Computed values

[optB88-vdW on rev-vdW-DF2 geometries] bare GaN(10-10), ordered monolayer of C6H6O (R-OH → RO* + H*, R = phenyl, H* on a surface anion), 3.04 molecules per nm², 1 per cell (remark: not checked against measurements): monolayer formation energy per molecule from the uncoated substrate and the vapor (negative values favorable) = -3.37 eV
[optB88-vdW on rev-vdW-DF2 geometries] pristine Ni(111), ordered monolayer of the alcohol C8H18O (R-OH → RO* + ½ H2, R = octyl), Γ = 3.85 molecules nm⁻², 1/cell (remark: not checked against measurements): monolayer formation energy per molecule from the uncoated substrate and the vapor (negative values favorable) = -1.50 eV
[rev-vdW-DF2] bare (110)-oriented NiAl surface, ordered monolayer of the alkyne C20H38 (R-C≡CH → RCC* + ½ H2, R = octadecyl), Γ = 3.46 molecules nm⁻², 2/cell (remark: not checked against measurements): monolayer formation energy per molecule from the uncoated substrate and the vapor (negative values favorable) = -2.60 eV, SAM formation energy per area vs the unfunctionalized surface and gas-phase precursor (favorable when negative) = -9.0 eV/nm², substrate work function before coating = 4.91 eV
[rev-vdW-DF2] bare wurtzite ZnO(10-10), ordered monolayer of the carboxylic acid C13H10O2 (R-COOH → RCOO* + H*, R = biphenyl-4-yl, H* on a surface anion), Γ = 3.98 molecules nm⁻², 2/cell (remark: not checked against measurements): monolayer formation energy per molecule from the uncoated substrate and the vapor (negative values favorable) = -2.70 eV, SAM formation energy per area vs the unfunctionalized surface and gas-phase precursor (favorable when negative) = -10.7 eV/nm²
[r2SCAN+rVV10 on rev-vdW-DF2 geometries] bare tetragonal SrTiO3(001), TiO2-ended, ordered monolayer of the amine C6H7N (R-NH2 → RNH2*, R = phenyl), 3.3 molecules per nm², 1 per cell (remark: not checked against measurements): monolayer formation energy per molecule from the uncoated substrate and the vapor (negative values favorable) = -1.50 eV
[BEEF-vdW on rev-vdW-DF2 geometries] pristine Ag(111), ordered monolayer of the phosphonic acid C2H7O3P (R-PO(OH)2 → RPO3H* + ½ H2, R = ethyl), Γ = 4.63 molecules nm⁻², 1/cell (remark: not checked against measurements): monolayer formation energy per molecule from the uncoated substrate and the vapor (negative values favorable) = -0.69 eV, substrate work function before coating = 4.65 eV
[rev-vdW-DF2] bare monoclinic ZrO2(001) substrate, ordered monolayer of the thiol C10H5F17S (R-SH → RS* + H*, R = 1H,1H,2H,2H-perfluorodecyl, H* on a surface anion), Γ = 1.86 molecules nm⁻², 1/cell (remark: not checked against measurements; the surface may rebuild to a lower form): monolayer formation energy per molecule from the uncoated substrate and the vapor (negative values favorable) = -2.26 eV, SAM formation energy per area vs the unfunctionalized surface and gas-phase precursor (favorable when negative) = -4.2 eV/nm²
[r2SCAN+rVV10 on rev-vdW-DF2 geometries] bare Rh(111), ordered monolayer of the thiol C11H22S (R-SH → RS* + ½ H2, R = undec-10-enyl), 4.6 molecules per nm², 2 per cell (remark: not checked against measurements): monolayer formation energy per molecule from the uncoated substrate and the vapor (negative values favorable) = -2.99 eV, substrate work function before coating = 5.25 eV
[BEEF-vdW on rev-vdW-DF2 geometries] α-Al2O3 (surface orientation (1-102), no adsorbates), ordered monolayer of the alcohol C18H38O (R-OH → RO* + H*, R = octadecyl, H* on a surface anion), Γ = 2.74 molecules nm⁻², 2/cell (remark: not checked against measurements): monolayer formation energy per molecule from the uncoated substrate and the vapor (negative values favorable) = -2.60 eV
[r2SCAN+rVV10 on rev-vdW-DF2 geometries] pristine Ru(10-10), ordered monolayer of the thiol C12H26S (R-SH → RS* + ½ H2, R = dodecyl), Γ = 4.36 molecules nm⁻², 1/cell (remark: not checked against measurements): monolayer formation energy per molecule from the uncoated substrate and the vapor (negative values favorable) = -3.49 eV, substrate work function before coating = 4.83 eV
[BEEF-vdW on rev-vdW-DF2 geometries] bare anatase TiO2(101), ordered monolayer of the phosphonic acid C11H26NO3P (R-PO(OH)2 → RPO3H* + H*, R = 11-aminoundecyl, H* on a surface anion), 2.58 molecules per nm², 1 per cell (remark: not checked against measurements): monolayer formation energy per molecule from the uncoated substrate and the vapor (negative values favorable) = -2.41 eV
[r2SCAN+rVV10 on rev-vdW-DF2 geometries] bare (10-10)-oriented AlN surface, ordered monolayer of the alcohol C12H26O (R-OH → RO* + H*, R = dodecyl, H* on a surface anion), Γ = 3.24 molecules nm⁻², 1/cell (remark: not checked against measurements): monolayer formation energy per molecule from the uncoated substrate and the vapor (negative values favorable) = -4.24 eV